First-principles data

We ran LC-ωPBE-D3(BJ)/SMD//B3LYP-D4 on the aqueous cleavage of the Ge-O bond of Ge(GeH3)3-OGeH3 (a cluster model of germanium's native oxide) by HF (3 further explicit waters, etchant at 1 mol/L, associative path) (remark: this method missed its lab check; the change with temperature is unreliable; rough, as its top isn't a saddle) and found that its log10 of the Eyring rate per bond in s⁻¹ (80 °C, 1 mol/L of etchant) is 2.1.
We ran DFT-PBEsol on the band of the antisymmetric deformation of CH3 bonded to Si (4 modes per cell) at the reacting site after the step O-H* + SiMe3(OEt) → O-SiMe2(OEt)* + CH4 on SiO2 (amorphous, surface OH: 4.1 nm⁻²) (lateral cell size 1.5 nm²) (remark: not checked against measurements; one small patch, and a learned potential made the glass; the product may have lower forms) and found that its infrared intensity (per cell, field normal to the surface) is 7.6 km/mol.
When Ti diffusion by exchange with a vacancy in tetragonal IrO2 (space group P4_2/mnm, no. 136) (replacing iridium, with an iridium-site vacancy as its partner) is calculated with DFT-r2SCAN (remark: this method missed its lab check; a lower path may be missing), the activation energy of diffusion at a fixed vacancy concentration is 4.73 eV.
We ran HSE06 on r²SCAN geometries on an O atom (bonded to 2 Ga and 2 Zn; 3.25 Å from the defect) at an O vacancy holding one H (charge -1; as H on metal; the missing O was bonded to 2 Ga and 2 Zn; nearest metals Ga at 1.8 Å, Zn at 2.2 Å, Ga at 2.4 Å, Zn at 3.3 Å and Ga at 3.6 Å) in amorphous mixed oxide of indium, gallium and zinc in the atomic proportions 1:3:2 (remark: such values missed their lab check; a learned potential made the glass; metals trap two of the electrons, and in HSE06 such forms are almost never as stable as charge +1) and found that its quadrupole coupling C_Q of ¹⁷O is 2.04 MHz.
We ran transition-state theory with Eckart tunneling on PBE0-D3(BJ)//ωB97X-D3(BJ) on the homogeneous gas reaction in which TiF4 and BBr3 swap ligands to yield TiBrF3 and BBr2F (remark: not checked against measurements) and found that its log10 of the rate constant in cm³ molecule⁻¹ s⁻¹ (100 °C, high-pressure limit) is -16.8, its log10 of the rate constant in cm³ molecule⁻¹ s⁻¹ (200 °C, high-pressure limit) is -16.2, its log10 of the rate constant in cm³ molecule⁻¹ s⁻¹ (300 °C, high-pressure limit) is -15.7 and its log10 of the rate constant in cm³ molecule⁻¹ s⁻¹ (400 °C, high-pressure limit) is -15.4.
When an interstitial N2 molecule in a-InZnO with In:Zn = 1:3 (at a site beside a void where it rests at charge 0 as an N2 molecule, with N bonded to In at 2.47 Å, and N bonded to Zn at 2.18 Å, Fermi level at the conduction band minimum, against N2 gas) is calculated with DFT-HSE06 (remark: a learned potential made the glass; not checked against measurements; without dispersion; one site in one model; includes a lasting rearrangement of the glass), the formation energy (charge 0) is 1.88 eV.
When diffusion of the interstitial N along the coincidence interface of Al3Sc(111) with two sheets of graphene (3:16 coincidence cell, 30° rotation, graphene strained 1.8% and 1.8%) is calculated with r²SCAN+rVV10 (remark: the same calculation in r2SCAN missed its lab check; an idealized interface), the segregation energy from the same defect in bulk Al3Sc (negative if bound) is -0.62 eV.
When the reaction Rh(C2H4)2(acac)* → Rh(C2H4)(acac)* + C2H4* on Rh(111) precovered with 23.5 B per nm² (1.57 nm² cell, acac: acetylacetonate) is calculated with RPBE//rev-vdW-DF2 (remark: the layer has a lower arrangement that the search missed; the surface itself rearranges; the search may have missed a lower arrangement of the layer; it binds differently on the clean surface; the clean surface's value is doubtful), the energy of the transition state less that on the clean surface, both relative to the gas is -0.75 eV.
We ran LAK on r²SCAN geometries on an O atom (bonded to 1 In, 1 Ga and 2 Zn; 3.61 Å from the defect) at interstitial H (charge -1; as H on metal; nearest metals In at 1.8 Å, Zn at 2.4 Å, Zn at 2.5 Å, In at 2.8 Å and Zn at 3.0 Å) in amorphous mixed oxide of indium, gallium and zinc in the atomic proportions 2:1:3 (remark: such values missed their lab check; a learned potential made the glass; usually not the lowest form at this charge) and found that its quadrupole coupling C_Q of ¹⁷O is -2.67 MHz.
When an O atom (bonded to 2 Si at 1.61 to 1.64 Å with an angle of 159°; 3.1 Å from the defect's centre; 0.7 Å into the amorphous SiO2 from the interface) at a Si dangling bond (backed by two Si and one Ge) (charge 0; spin moment 1 μB; 0.7 Å into the Si0.75Ge0.25 from the interface) in a stack of nitrided SiO2 on Si0.75Ge0.25(110) with the in-plane lattice constant of Si is calculated with DFT-HSE06 (remark: one small model of the interface), the intrinsic-atomic-orbital (IAO) charge of O (ground state) is -0.90 e.
When an O atom (neighbours Ga at 1.87 Å (which has 4 O), Ga at 1.88 Å (5 O), Ga at 1.90 Å (3 O); 2.64 Å from the defect) at interstitial H (charge -1; as H on metal; nearest metals Ga at 1.5 Å, Ga at 3.0 Å, Ga at 3.0 Å, Ga at 3.2 Å and Ga at 3.3 Å) in amorphous In-Ga oxide (In:Ga = 1:5) is calculated with HSE06 on r²SCAN geometries (remark: such values missed their lab check; a learned potential made the glass; usually not the lowest form at this charge), the quadrupole coupling C_Q of ¹⁷O is 5.78 MHz and the field-gradient asymmetry η is 0.30.
We ran DFT-PBEsol on the band of the scissor of NH2 bonded to Si (mixed with the scissor of NH2 bonded to Hf and Si; 3 modes per cell) at the reacting site after the step N-H* + HfCl4 → N-HfCl3* + HCl on Si3N4 (amorphous, surface NH2: 4.3 nm⁻², surface NH: 4.3 nm⁻²) (lateral cell size 1.2 nm²) (remark: not checked against measurements; one small patch, and a learned potential made the glass; the product may have lower forms) and found that its infrared intensity (per cell, field normal to the surface) is 42 km/mol.
We ran HSE06 on r²SCAN geometries on the 108 O atoms in amorphous indium-gallium oxide (3:1 In:Ga) (non-defective cell, melt-quench realization 6) (remark: such values missed their lab check; a learned potential made the glass) and found that its mean size of the quadrupole coupling C_Q of ¹⁷O (over all) is 3.60 MHz, its mean size of the quadrupole coupling C_Q of ¹⁷O (over the 50 bonded to 3 metals) is 5.02 MHz and its mean size of the quadrupole coupling C_Q of ¹⁷O (over the 57 bonded to 4 metals) is 2.34 MHz.
When polar Pca2₁ HfO2 containing Ho on 6.25% of cation sites together with compensating O-site vacancies on 1.56% of O sites (unstressed, disorder represented by a single Hf30Ho2O63 quasirandom cell) is calculated with r²SCAN+rVV10, the mean static permittivity (at fixed strain) is 21.0, the static permittivity along the long axis a (at fixed strain) is 18.6, the static permittivity along b (at fixed strain) is 22.3 and the static permittivity along the polar axis c (at fixed strain) is 22.1.
When an F atom (bonded to C, and to Hf of the surface) of intact adsorbed CH3F on a-HfO2 functionalized with OH at 6.7 groups/nm² (at a coverage of 0.84/nm²) is calculated with HSE06 ΔSCF on r²SCAN+rVV10 geometries (remark: not checked against measurements; one small patch, and a learned potential made the glass), the core-level F 1s binding-energy shift (relative to F bonded to C in gaseous CH3F) is -0.57 eV.
When interstitial H near the interface of Hf0.5Zr0.5O2/SiO2 on Si(001) (1.3 Å into the amorphous SiO2 from interface 1, the upper (001) face of Si against SiO2, bonded to 1 Si at charge +1, bonded to 1 Si at charge -1) is calculated with DFT-r2SCAN (remark: one site in one model; its rebonding leaves an atom further out short of a bond; not converged with the cell's size; the same calculation in HSE06 missed its lab check), the transition level above valence band of Si (+1/0) is 0.17 eV.